Computed values

Crystal & Space group & Theory & Modulus of rigidity [GPa] & Young's modulus (Y) [GPa] \\
\hline
cubic TiNbRu$_{2}$ & Fm-3m & r2SCAN meta-GGA & 81 & 219 \\
Mn3NF3 & Pm-3m & r²SCAN+U & 52 & 136 \\
monoclinic PbSnS$_{2}$ & P2$_{1}$/m & r²SCAN+rVV10 & 20 & 50 \\
rhombohedral SnTaS$_{2}$ & R-3m & r2SCAN meta-GGA & 26 & 70 \\
Bi3Ni2TaO9 & P3c1 & r²SCAN+U & 41 & 109 \\
orthorhombic Ni$_{2}$InAs & Pmmn & r2SCAN meta-GGA & 44 & 118 \\
orthorhombic WOs$_{2}$Ir & Cmcm & r2SCAN meta-GGA & 243 & 603 \\
AgHgZn & I4mm & r²SCAN+rVV10 & 14 & 40 \\
orthorhombic Li$_{5}$CuO$_{3}$ & Imm2 & r²SCAN+U & 56 & 141 \\
cubic Sc$_{2}$Ti$_{2}$O$_{7}$ & Fd-3m & r2SCAN meta-GGA & 107 & 275 \\
monoclinic Cu$_{11}$Zn$_{3}$GeS$_{15}$ & Cm & r2SCAN meta-GGA & 25 & 68 \\
monoclinic BeGaHfN$_{3}$ & Cc & r2SCAN meta-GGA & 71 & 187 \\
orthorhombic SrCu$_{2}$O$_{3}$ & Cmmm & r²SCAN+U & 52 & 134 \\
tetragonal InAl$_{3}$As$_{4}$ & I-42m & r²SCAN+rVV10 & 40 & 101 \\
Hf4CN3 & Cmmm & r2SCAN meta-GGA & 184 & 451 \\
monoclinic WMoO$_{6}$ & Pc & r²SCAN+U & 44 & 96 \\
Li2SiS3 & Cmc21 & r²SCAN+rVV10 & 19 & 49 \\
tetragonal AgCd$_{2}$GaTe$_{4}$ & I-42m & r²SCAN+rVV10 & 15 & 41 \\
Nd2Cu3Zn3Ge3 & P-62m & r2SCAN meta-GGA & 46 & 117 \\
Hf2CCl2 & P-3m1 & r2SCAN meta-GGA & 24 & 61 \\
tetragonal Mo$_{3}$Re$_{2}$Si$_{3}$ & I4/m & r2SCAN meta-GGA & 109 & 289 \\
rhombohedral LiAsP$_{2}$S$_{6}$ & R3 & r2SCAN meta-GGA & 9 & 23 \\
orthorhombic Ag$_{2}$CdGeS$_{4}$ & Pna2$_{1}$ & r2SCAN meta-GGA & 16 & 43 \\
RbMnN2 & Fd-3m & r2SCAN meta-GGA & 44 & 119 \\